Simulation summary

1. LiIn2PS2 in I-4m2: PET-OMat-S (machine-learned potential) (remark: without LO-TO splitting) highest Γ-point phonon frequency 354 1/cm
2. Ga3BP4 in R3m, no. 160: PBEsol lattice parameter a 3.689 Å, lattice parameter c 36.50 Å, density 3.982 g cm⁻³, nearest-neighbor distance averaged over all atoms 2.203 Å, smallest first-neighbour distance of gallium 2.299 Å, largest Ga–ligand distance in the first coordination shell 2.349 Å